{"compound": "tetragonal Fe₂CsPTe", "space_group": "I4mm, #107", "method": "r2SCAN", "theoretical least direct gap [eV]": 0.59}
{"compound": "tetragonal MgBaGeO₄", "space_group": "I-4, #82", "method": "HSE06", "theoretical least direct gap [eV]": 5.64}
{"compound": "trigonal FeMnSrAs₂", "space_group": "P-3m1, #164", "method": "r2SCAN", "theoretical least direct gap [eV]": 0.54}
{"compound": "tetragonal Ni₃CuO₄", "space_group": "P4/nmm, #129", "method": "r2SCAN", "theoretical least direct gap [eV]": 0.22}
{"compound": "tetragonal GaSr₂BaO₄F", "space_group": "I4/mcm, #140", "method": "HSE06", "theoretical least direct gap [eV]": 5.87}